Computed values

Crystal & System & Theory & Remark & W 4f7/2 binding energy (referenced to the Fermi level, calibrated to one measured line) [eV] & W 4f7/2 chemical shift referenced to the substrate's own W 4f7/2 line [eV] & W 4f7/2 initial-state shift vs. the substrate line [eV] & ΔBE_final(W 4f7/2) vs. substrate peak [eV] \\
\hline
bare W(110) & surface W atom (bonded to 10 W, and to 2 C and Co of the adsorbate; 0.1 Å below the adsorbate-free surface's top heavy atom; one of 2 alike) beside the adsorbed product of the step CCTBA → CO* + C11H10Co2O5* (CCTBA dissociates at its Co-C bond), coverage 0.88 per nm² & r²SCAN ΔSCF on r²SCAN+rVV10 geometries & its lab check passed, but had no case like this; the product may have lower forms & 31.26 & -0.13 & -0.12 & -0.01 \\